Calculated properties

Formula; Symmetry; Case; Functional; Remark; Isotropic HFCC of ²⁹Si [MHz]; Anisotropic HF interaction constant b for ²⁹Si (defined by A∥ = a + 2b) [MHz]
diamond cubic Si; -; Sn_Si–Cu_i pair, charge 0, spin 1/2, about C2v symmetry, nucleus: Si with 4 Si at 2.34 to 2.36 Å, 4.77 Å from the atom with the most spin, mean of 2 alike; PBEsol on HSE06 geometries; "probably depends on the cell's size; the isotropic part lacks core polarization"; -47.9; -1.35
β-CSi; -; Ni_Si defect, 3C polytype, charge +1, spin 1/2, about C3v symmetry, nucleus: Si with 4 C at 1.87 to 1.89 Å, 3.13 Å from the atom with the most spin, mean of 3 alike; r²SCAN on HSE06 geometries; the isotropic part lacks core polarization; -12.2; -2.06
sinoite (N2OSi2); -; P_Si–P_Si pair, charge -1, spin 1/2, about C1 symmetry, nucleus: Si with 1 O at 1.62 Å and 3 N at 1.71 to 1.74 Å, 2.63 Å from the atom with the most spin; DD-PBE0 on HSE06 geometries; "this charge is never the stable one; the isotropic part lacks core polarization"; -9.28; -1.18
beta-Si3N4; P63/m; interstitial Rh, charge +2, spin 1/2, about Ci symmetry, nucleus: Si with 4 N at 1.72 to 1.80 Å, 3.45 Å from the atom with the most spin, mean of 2 alike; PBEsol on HSE06 geometries; the isotropic part lacks core polarization; 0.92; -0.25
zinc-blende GeSi; F-43m; vanadium interstitial, an ordered alloy, charge +1, spin 2, about Td symmetry, nucleus: Si with 4 Ge at 2.40 Å, 6.06 Å from the atom with the most spin, mean of 12 alike; HSE06; "the ground state is unsure; a mean over unlike nuclei or directions; the isotropic part lacks core polarization"; -1.77; -0.14
α-quartz O2Si; -; S_O–V_Si pair, charge +1, spin 1/2, about C1 symmetry, nucleus: Si with 4 O at 1.58 to 1.82 Å, part of the defect, 5.61 Å from the atom with the most spin; HSE06; "this charge is never the stable one; the isotropic part lacks core polarization"; 0.00; -0.10